First-principles data

RuVO₄ in Cmmm, (010) slab, film thickness 13.1 Å by DFT (LDA) -> mean distance to the nearest neighbour 1.842 Å, distance between the film's outermost nuclei 12.98 Å, shortest distance between two atoms 1.706 Å
NiCu6 in C2/m, (100) surface, 8.3 Å film by DFT-r2SCAN -> mean distance to the nearest neighbour 2.457 Å, distance between the film's outermost nuclei 7.450 Å, shortest distance between two atoms 2.421 Å
TlInAl₂Br₈ in P1̄, sheet, 1 ML by rev-vdW-DF2 -> electron affinity 3.86 eV
W₆C₅ in C2/m, (010) slab, film thickness 9.1 Å by DFT-PBE -> density of states within about 0.2 eV of the Fermi level 0.473 states/eV per atom
Na₂LiCu₃Cl₆ in P31m by DFT-PBE (remark: doubtful) -> hole mass (harmonic mean over directions) 1.428 m_e
Ge3Si5 in Cm, neutral Ge vacancy (site 2 of 3), 32-atom cell, Ge-rich by DFT (LDA) (remark: doubtful: it includes the strain energy of another functional's geometry) -> formation energy 3.51 eV
RbTlO in P4/nmm, N_O center, sublattice concentration 1/8 by DFT-PBEsol -> substitution energy 4.83 eV
Ga5P2As3 in Imm2, (100) surface, 7.9 Å film by PBEsol+D3(BJ) (remark: doubtful: it includes the strain energy of another functional's geometry) -> surface energy 1.03 J/m2
Fe3AlH in Pm-3m, Cd substituting for Al, 25% Cd by DFT-PBE -> density of states within about 0.4 eV of the Fermi level 0.652 states/eV per atom, spin polarisation near the Fermi level -66.46 %, net spin moment of the cell 25.38 μB, largest spin moment on one atom 2.163 μB
InGa₅Te₆ in Cm, neutral In_Ga center (site 2 of 5), 36-atom cell, μi = μi(pure element) by PBE+D3(BJ) -> formation energy 0.23 eV
WSeS, sheet by PET-OMAD-S+D3(BJ) (machine-learned potential) -> formation energy -0.64 eV/atom
ZnSnAs₂ in R3m, C_As center (next to 1 Sn and 3 Zn), sublattice concentration 1/14 by DFT-r2SCAN -> substitution energy 2.98 eV